DFT results

compound & symmetry & theory & result \\
\hline
Y3CHSe2 & P6_3/mmc, no. 194 & r²SCAN & heat of formation -1.51 eV/atom \\
Zr3Ni2S2 & I4/mmm, no. 139 & r²SCAN & net spin moment 0.00 μB/atom \\